First-principles data

When Fe5SiB2 (I4/mcm) (u: 6.6, j: 1.0, double counting: fixed, kelvin: 600) is calculated with r2SCAN+DMFT at 600 K with U = 6.6 eV, J = 1 eV and a fixed double counting, the percentage of magnetic-ion-derived states at the poorer edge of the DMFT gap Eg, reported as 0 if Eg is zero or set by a wide band is 0.00 %.
When Fe21Al2B6 (Fm-3m, no. 225) (double counting: fixed, kelvin: 600) is calculated with r2SCAN+DMFT at 600 K with a fixed double counting, the percentage of magnetic-ion-derived states at the poorer edge of the DMFT gap Eg, reported as 0 if Eg is zero or set by a wide band is 0.00 %.
When MnNi4 (I4/m, no. 87) (double counting: fixed, kelvin: 600) is calculated with r2SCAN+DMFT at 600 K with a fixed double counting, the percentage of magnetic-ion-derived states at the poorer edge of the DMFT gap Eg, reported as 0 if Eg is zero or set by a wide band is 0.00 %.
When V5Mn6Ga (Immm, no. 71) (j: 1.0, double counting: fixed, kelvin: 600) is calculated with r2SCAN+DMFT at 600 K with J = 1 eV and a fixed double counting, the percentage of magnetic-ion-derived states at the poorer edge of the DMFT gap Eg, reported as 0 if Eg is zero or set by a wide band is 0.00 %.
We ran r2SCAN+DMFT at 600 K on V3AsTe3 (P63/m, no. 176) (double counting: following, kelvin: 600) and found that its percentage of magnetic-ion-derived states at the poorer edge of the DMFT gap Eg, reported as 0 if Eg is zero or set by a wide band is 0.00 %.
We ran r2SCAN+DMFT at 600 K on Co3In2O8 (C2/m) (double counting: following, kelvin: 600) and found that its percentage of magnetic-ion-derived states at the poorer edge of the DMFT gap Eg, reported as 0 if Eg is zero or set by a wide band is 0.00 %.
When MnFeAl4 (P4/mmm, no. 123) (double counting: fixed, kelvin: 600) is calculated with r2SCAN+DMFT at 600 K with a fixed double counting, the percentage of magnetic-ion-derived states at the poorer edge of the DMFT gap Eg, reported as 0 if Eg is zero or set by a wide band is 0.00 %.
When Fe5Al6 (Immm, no. 71) (double counting: fixed, kelvin: 600) is calculated with r2SCAN+DMFT at 600 K with a fixed double counting, the percentage of magnetic-ion-derived states at the poorer edge of the DMFT gap Eg, reported as 0 if Eg is zero or set by a wide band is 0.00 %.